{"formula": "CoAg", "sg": "P-3m1, #164", "xc": "EAM (force field)", "remark": "without LO-TO splitting", "highest Γ-point phonon frequency [cm⁻¹]": 279}
{"formula": "Ca3Y", "sg": "P4/nmm, #129", "case": "(1 1 0) slab, slab thickness = 8.0 Å", "xc": "DFT-PBEsol", "mean density of states in a window of roughly ±0.2 eV centred on EF [states/eV per atom]": 1.400}
{"formula": "ordered Ba0.5Sr0.5Mg2", "sg": "F-43m, #216", "case": "neutral barium interstitial (Ba_i), 24-atom supercell", "xc": "M06-SX", "mean density of states in a window of roughly ±0.4 eV centred on EF [states/eV per atom]": 0.537}
{"formula": "Pt2CuAl2", "sg": "P4/mbm, #127", "case": "iron substitutional on platinum (FePt), 1 of 12 replaced", "xc": "SOGGA", "remark": "doubtful: it includes the strain energy of another functional's geometry", "substitution energy E_sub [eV]": 1.74}
{"formula": "Ir3RhAl12", "sg": "Imm2, #44", "xc": "SOGGA11", "cell volume per atom [A^3/atom]": 15.6}
{"formula": "VIr3", "sg": "P63/mmc, #194", "xc": "MACE-MPA-0 (machine-learned potential)", "E_form [eV per atom]": -0.49}
{"formula": "Ru5Ir4", "sg": "I4/mmm, #139", "case": "(1 0 0) slab, slab thickness = 4.0 Å", "xc": "DFT-PBEsol", "γ_surf [J m⁻²]": 3.31}
{"formula": "MnNi3Ga2", "sg": "P-3m1, #164", "case": "(10-10) slab, slab thickness = 7.0 Å", "xc": "DFT-r2SCAN", "theoretical energy band gap [eV]": 0.00}
{"formula": "BaAgSi", "sg": "Immm", "case": "(100) surface, 6.7 Å film", "xc": "DFT-PBEsol", "mean density of states in a window of roughly ±0.2 eV centred on EF [states/eV per atom]": 0.667}
{"formula": "LaAgSeTe", "sg": "R-3m, #166", "case": "(11-20) slab, slab thickness = 11.8 Å", "xc": "DFT-HSE06", "theoretical lowest direct bandgap [eV]": 2.288}
{"formula": "PtNiSi", "sg": "P4/nmm", "case": "(001) surface, 12.0 Å film", "xc": "r2SCAN+rVV10", "γ_surf [J m⁻²]": 2.17}
{"formula": "Zr2Co2Au", "sg": "P4/mbm", "case": "(100) surface, 3.4 Å film", "xc": "DFT (LDA)", "electron work function [eV]": 3.53}